First-principles data

Formula, Case, Theory, Remark, "Binding energy of S relative to a free S atom (positive if bound), charge state +2 before and after binding [eV]", "Energy gain on capture of a free S atom (positive if bound), Fermi level at the a-InGaZnO4 valence band maximum [eV]", "Energy released on binding a free S atom, with the Fermi level at mid-gap of amorphous InGaZnO4 [eV]"
an O vacancy with added S near the interface of amorphous SiO2 on amorphous InGaZnO4 (model 2), 1.2 Å into the amorphous InGaZnO4 from interface 1, HISS, one site in one model; the defect moves or rebonds away from this site; a nearby site is lower; a lower structure may be missing; its depth differs with its charge; not checked against measurements, 2.13, 2.13, 2.13